First-principles data

compound & symmetry & case & method & remark & result & experiment \\
\hline
Mo$_3$SI$_4$ & C2/m, no. 12 & spin-restricted & r2SCAN & - & calculated minimum vertical gap between the valence and conduction bands 1.48 eV & - \\
zirconium nitride iodide & P2$_1$/m, no. 11 & - & HSE06 & - & calculated band gap 2.7 eV & - \\
La2UBi3 & C2/m & - & PBE & - & net spin moment 0.0 μB per atom & - \\
CuTaF$_8$ & C2/m, no. 12 & spin-restricted & r2SCAN & - & theoretical density 5.17 g/cm^3; E$_{coh}$ 4.47 eV per atom & - \\
Cs$_2$PbMgBr$_6$ & Fm-3m, no. 225 & - & r2SCAN+rVV10 & - & formation energy from the elements -1.7 eV per atom & - \\
tetragonal rutile vanadium(IV) oxide & - & - & r2SCAN+U & - & theoretical density 4.67 g/cm^3; ΔE vs. competing phases -8 meV per atom & density 4.65 g/cm³ (C4 (rutile type)) \\
NaYSiSe$_4$ & P2$_1$, no. 4 & - & r2SCAN+rVV10 & - & formation energy from the elements -1.3 eV per atom & - \\
Li$_2$SrMgF$_6$ & R-3, no. 148 & - & HSE06 & - & calculated band gap 9.0 eV & - \\
K$_2$AgCuF$_6$ & P4/mmm, no. 123 & - & r2SCAN & the magnetic order is undecided & net spin moment 0.0 μB per atom & - \\
Rb$_2$IrO$_3$ & P2$_1$/m, no. 11 & - & r2SCAN & - & current spin polarization along the optimal direction 0.0 %; maximum altermagnetic spin splitting 0.00 eV; mean altermagnetic spin-splitting energy ⟨ΔE⟩ 0.000 eV & - \\
terbium orthoniobate & P2/c, no. 13 & - & HSE06 & 4f levels left out & calculated band gap 5.3 eV & - \\
orthorhombic FeK2RbO4 & Fmm2, no. 42 & double counting: following, kelvin: 1200 & PBEsol+DMFT at 1200 K, paramagnetic & - & DMFT bandgap E$_g$ in the PM phase 0.4 eV; largest long-lived local moment along one axis in paramagnetic DMFT 2.7 μB; largest instantaneous local magnetic moment along one axis from DMFT 2.96 μB & - \\
K$_2$LiRh & Fm-3m, no. 225 & - & r2SCAN & - & theoretical density 2.73 g/cm^3; E$_{coh}$ 1.50 eV per atom; density of states at the Fermi level 0.509 per eV per atom & - \\
K2Mn3F12 & R-3m & - & r2SCAN+U & - & theoretical density 3.12 g/cm^3; ΔE vs. competing phases 33 meV per atom & - \\
TaSeS & P6$_3$mc, no. 186 & - & r2SCAN+rVV10 & - & theoretical density 7.75 g/cm^3 & - \\
Ta2Mo2BP & P-6 & - & r2SCAN & - & theoretical density 11.96 g/cm^3; ΔE vs. competing phases 49 meV per atom; E$_{coh}$ 6.74 eV per atom; density of states at the Fermi level 0.32 per eV per atom & - \\